Q: What does DFT-PBEsol give for the (010) surface of GdTaO4 (P2/c) (5.5 Å film)?
A: The surface energy is 0.7 J m-2.

Q: What does DFT-HSE06 give for a (010)-oriented Hg2MgS3 surface (Imm2) (slab thickness = 6.1 Å)?
A: The surface energy is 0.3 J m-2.

Q: What does SOGGA give for a (11-20)-oriented Cu3Ni4Co surface (P3m1) (slab thickness = 3.7 Å) (remark: doubtful: it includes the strain energy of another functional's geometry)?
A: The surface energy is 2.5 J m-2.

Task: estimate the DFT-r2SCAN result for a (10-10)-oriented surface of heterogenite-3R (HCoO2) (slab thickness = 5.8 Å).
Answer: surface energy 2.8 J m-2